{"formula": "second TS in the In-As bond-breaking reaction of the InAs model cluster In(OH)₂(H₂O)-AsH₂ with OH⁻(aq)", "case": "1 further explicit water, etchant at 1 mol/L, hydrolysis; at this point: H transfer", "xc": "ωB97M-V/SMD//B3LYP-D4", "In-As WBO (bond to leaving group)": 0.03, "IAO partial charge of the central In [e]": 1.56, "q_IAO(leaving As) [e]": -0.38}